Computed values

SrCu3Zn2 [Cmcm] by r²SCAN => interband ε_2 at 0.5 eV 84, interband ε_2 at 0.75 eV 53, interband ε_2 at 1 eV 43, interband ε_2 at 1.25 eV 38, interband ε_2 at 1.5 eV 28, interband ε_2 at 2 eV 13
SrAu9Bi2 [R-3m] by r²SCAN => density of states at the Fermi energy 0.36 per eV per atom